First-principles data

| formula | symmetry | functional | width of the Fermi-level window between the doping limits [eV] |
|---|---|---|---|
| Ba1 In2 Te4 | Cccm | derived from HSE06, and from the study of doping limits (r²SCAN, against HSE06's band edges) | 1.79 |
| In2 P4 Sn1 Zn1 | I-42m | derived from HSE06, and from the study of doping limits (r²SCAN, against HSE06's band edges) | 0.89 |